Simulation summary

Q: What does r2SCAN with HSE06's shift give for amorphous Si57Mg26B17 oxide (remark: a learned potential made the glass)?
A: The calculated Tauc bandgap E$_{g}$ is 6.56 eV and the index of refraction at 633 nm is 1.530.

Q: What does r2SCAN with HSE06's shift give for a-Al$_{0.68}$Mg$_{0.18}$P$_{0.14}$O$_{1.55}$ (remark: a learned potential made the glass)?
A: The calculated Tauc bandgap E$_{g}$ is 5.81 eV and the index of refraction at 633 nm is 1.630.

Task: estimate the r2SCAN with HSE06's shift result for a-La$_{0.47}$Sc$_{0.3}$Al$_{0.23}$O$_{x}$N$_{y}$ (N/(N+O) = 0.5) (remark: a learned potential made the glass).
Answer: calculated Tauc bandgap E$_{g}$ 3.16 eV and index of refraction at 633 nm 2.362

Q: What does r2SCAN with HSE06's shift give for a-La$_{0.54}$Y$_{0.24}$Al$_{0.22}$O$_{x}$N$_{y}$ (N/(N+O) = 0.48) (remark: a learned potential made the glass)?
A: The calculated Tauc bandgap E$_{g}$ is 2.89 eV and the index of refraction at 633 nm is 2.346.

Q: What does r2SCAN with HSE06's shift give for amorphous Sb59As9Se32 (remark: a learned potential made the glass; this method failed a lab check: Tauc gap, between like materials)?
A: The calculated Tauc bandgap E$_{g}$ is 0.502 eV.

Q: What does r2SCAN with HSE06's shift give for amorphous Ta78La22 oxide (remark: a learned potential made the glass)?
A: The calculated Tauc bandgap E$_{g}$ is 4.81 eV and the index of refraction at 633 nm is 2.081.

Q: What does r2SCAN with HSE06's shift give for a-Se$_{30}$Si$_{38}$Te$_{32}$ (remark: a learned potential made the glass; this method failed a lab check: Tauc gap, between like materials)?
A: The calculated Tauc bandgap E$_{g}$ is 1.75 eV.

Q: What does r2SCAN with HSE06's shift give for a-Ti$_{0.78}$Nb$_{0.22}$O$_{2.11}$ (remark: a learned potential made the glass)?
A: The calculated Tauc bandgap E$_{g}$ is 3.94 eV and the index of refraction at 633 nm is 2.418.

Task: estimate the r2SCAN with HSE06's shift result for amorphous As20Ge17Se57Te6 (remark: a learned potential made the glass; this method failed a lab check: Tauc gap, between like materials).
Answer: calculated Tauc bandgap E$_{g}$ 1.56 eV

Q: What does r2SCAN with HSE06's shift give for amorphous La54Hf46 oxide (remark: a learned potential made the glass)?
A: The calculated Tauc bandgap E$_{g}$ is 5.38 eV and the index of refraction at 633 nm is 2.036.

Task: estimate the r2SCAN with HSE06's shift result for amorphous Al50Y50 oxide (remark: a learned potential made the glass).
Answer: calculated Tauc bandgap E$_{g}$ 5.60 eV and index of refraction at 633 nm 1.842

Task: estimate the r2SCAN with HSE06's shift result for a-Hf$_{0.59}$Zr$_{0.41}$O$_{2}$ (remark: a learned potential made the glass).
Answer: calculated Tauc bandgap E$_{g}$ 5.22 eV and index of refraction at 633 nm 2.133

Q: What does r2SCAN with HSE06's shift give for amorphous Al51B28Ca21 oxide (remark: a learned potential made the glass)?
A: The calculated Tauc bandgap E$_{g}$ is 6.24 eV and the index of refraction at 633 nm is 1.622.

Q: What does r2SCAN with HSE06's shift give for a-Zr$_{0.33}$Si$_{0.31}$La$_{0.25}$Ti$_{0.11}$O$_{1.875}$ (remark: a learned potential made the glass)?
A: The calculated Tauc bandgap E$_{g}$ is 4.71 eV and the index of refraction at 633 nm is 1.955.

Task: estimate the r2SCAN with HSE06's shift result for amorphous Si82Mg18 oxynitride with 15% N (remark: a learned potential made the glass).
Answer: calculated Tauc bandgap E$_{g}$ 5.95 eV and index of refraction at 633 nm 1.577

Task: estimate the r2SCAN with HSE06's shift result for amorphous Ta68Hf22Sc10 oxide (remark: a learned potential made the glass).
Answer: calculated Tauc bandgap E$_{g}$ 4.69 eV and index of refraction at 633 nm 2.135